{"formula": "wolfram", "sg": "Im-3m", "case": "ordered alloy with yttrium at a site fraction x = 1/16 on the tungsten sublattice, uncharged W15Y ordered cell, symmetry Pm-3m, pulled along [100] under uniaxial stress", "xc": "r²SCAN", "transverse strain (perpendicular to the load and to [010], at 1% tensile strain) [%]": -0.3, "transverse strain (perpendicular to the load and to [010], at 2.5% tensile strain) [%]": -0.7, "transverse strain (perpendicular to the load and to [010], at 5% tensile strain) [%]": -1.3, "transverse strain (perpendicular to the load and to [010], at 7.5% tensile strain) [%]": -2.0, "transverse strain (perpendicular to the load and to [010], at 10% tensile strain) [%]": -2.7, "transverse strain (perpendicular to the load and to [010], at 12.5% tensile strain) [%]": -3.5}
{"formula": "melt-quenched amorphous InGaZnO4 (quench rate 3 K/ps)", "case": "O atom (bonded to 2 In and 1 Ga; 3.84 Å from the defect) at interstitial H (charge -1; as a hydroxyl; nearest metals Zn at 2.5 Å, In at 2.6 Å, In at 2.7 Å, In at 2.7 Å and In at 2.7 Å)", "xc": "r²SCAN", "remark": "such values missed their lab check; a learned potential made the glass; metals trap two of the electrons, and in HSE06 such forms are almost never as stable as charge +1; includes a lasting rearrangement of the glass", "quadrupole coupling C_Q of ¹⁷O [MHz]": 5.35, "field-gradient asymmetry η": 0.09}
{"formula": "O(2×2)/Ru(0001) surface with hcp-site O at 1/4 ML coverage", "case": "O atom (bonded to W, and to Ru of the surface) of intact adsorbed WOCl4, areal coverage of 0.99 per square nanometer", "xc": "RPBE ΔSCF on r2SCAN+rVV10 geometries", "remark": "its lab check passed, but had no case like this; at best metastable, as a reacted form is lower", "core-level O 1s binding energy (from the Fermi level, calibrated to one measured line) [eV]": 530.47}
{"formula": "gaseous SnCl3(NSi2H6)", "case": "name: trichloro(disilylamido)tin", "xc": "G0W0@ωB97X-D3(BJ)//ωB97X-D3(BJ)", "remark": "not checked against measurements", "binding energy of occupied level 14 (counted from the highest, with levels of like energy grouped) [eV]": 25.6, "binding energy of occupied level 15 (counted from the highest, with levels of like energy grouped) [eV]": 26.4}
{"formula": "orthorhombic Hf0.5Zr0.5O2(100) on amorphous SiO2", "case": "O atom (bonded to 2 Hf at 2.08 to 2.22 Å and 1 Zr at 2.11 Å; 4.0 Å from the defect's centre; 4.6 Å into the orthorhombic Hf0.5Zr0.5O2 from the interface) at interstitial H (charge -1; 4.2 Å into the orthorhombic Hf0.5Zr0.5O2 from the interface) in a stack", "xc": "PBEsol ΔSCF on HSE06 geometries", "remark": "atoms' shifts narrowly missed their lab check; one small model of the interface; the alloy is an ordered stand-in", "core-level O 1s binding-energy shift (relative to the same atom without the defect) [eV]": -0.18, "initial-state part of the O 1s shift (relative to the same atom without the defect) [eV]": -0.18, "final-state (screening) part of the O 1s shift (relative to the same atom without the defect) [eV]": 0.00}
{"formula": "α-aluminium oxide", "case": "Zn at the Al position adjacent to F at the O position, ground-state configuration in each charge state", "xc": "HSE06", "remark": "its two charges lie on unlike sites or axes; not checked against measurements", "transition level above the valence band top at a hydrostatic volume change of -1.5% (0/-2) [eV]": 7.600, "transition level above the valence band top at a hydrostatic volume change of +1.5% (0/-2) [eV]": 7.456, "transition level above the valence band top at -2% biaxial strain in the (001) plane (0/-2) [eV]": 7.594, "transition level above the valence band top at +2% biaxial strain in the (001) plane (0/-2) [eV]": 7.162, "transition level above the valence band top at -1% strain under uniaxial stress along [100] in the most favourable orientation (0/-2) [eV]": 7.539, "transition level above the valence band top at +1% strain under uniaxial stress along [100] in the most favourable orientation (0/-2) [eV]": 7.452}
{"formula": "TiN(001)/m-ZrO2(010)/TiN(001) (+5.5 O/nm²)", "case": "O atom (bonded to 1 B at 1.35 Å, 1 Zr at 1.97 Å and 1 Ti at 2.13 Å; bonded to the added B; 1.7 Å into the monoclinic ZrO2(010) from the electrode's outer plane) at interstitial B (1.2 Å outside the electrode's outer plane) in a stack", "xc": "LAK ΔSCF on r2SCAN geometries", "remark": "atoms' shifts narrowly missed their lab check; one small model of the interface; includes a wider rearrangement of the stack; the oxide's binding energies are probably too high", "core-level O 1s binding energy (from the Fermi level, calibrated to one measured line) [eV]": 531.74}
{"formula": "reaction Mo(HN(CH3)2)(N(CH3)2)2(NH2)* → Mo(N(CH3)2)2(NH2)* + HN(CH3)2* on Mo/N-terminated β-Mo2N(001)", "xc": "rev-vdW-DF2", "remark": "this method puts whole depositions too far uphill", "reaction energy (each species adsorbed separately) [eV]": -0.43}
{"formula": "amorphous multicomponent oxide with In, Ga and Zn cations in a mole ratio of 5:1:6", "case": "Zn atom (bonded to 3 O and 1 H; to 4 O without the defect; 1.98 Å from the defect) at an O vacancy holding two H (charge +2; as one H on metal and a hydroxyl; the missing O was bonded to 4 Zn; nearest metals Zn at 1.9 Å, Zn at 1.9 Å, Zn at 2.0 Å, Zn at 2.0 Å and Ga at 3.6 Å)", "xc": "r²SCAN", "remark": "such values missed their lab check; a learned potential made the glass", "quadrupole coupling C_Q of ⁶⁷Zn [MHz]": 30.9, "field-gradient asymmetry η": 0.68}
{"formula": "Si4O5N2 in the amorphous state", "case": "reaction Si-N + HBr → Si-Br + H-N of one molecule with one Si-N bond, at one 1.75 Å Si–N bond selected for a low-energy product, attacked Si coordinated by 2 O and 2 N, leaving N by 3 Si at 88° and 137° to that bond", "xc": "PBE0-D3(BJ) on r2SCAN+rVV10 geometries", "remark": "a learned potential made the glass", "theoretical gap of the cell at Γ (before the molecule comes) [eV]": 6.73, "theoretical gap of the cell at Γ (with the molecule beside it, before it reacts) [eV]": 6.69, "theoretical gap of the cell at Γ (at the transition state) [eV]": 5.49, "theoretical gap of the cell at Γ (in the product) [eV]": 6.76}
{"formula": "bare Si(100), with buckled dimers (p(2×2))", "case": "reaction HfCl4 → HfCl3* + Cl* (dissociative adsorption), 1.18 nm² cell", "xc": "rev-vdW-DF2//r2SCAN+rVV10", "remark": "not checked against measurements; a more strongly bound state lies off this path", "adsorption energy before reaction (negative if bound) [eV]": -1.13}
{"formula": "Re on In's site in free-standing monolayer InSe", "xc": "r2SCAN+rVV10", "most stable charge with Fermi level in mid gap [e]": 0.00}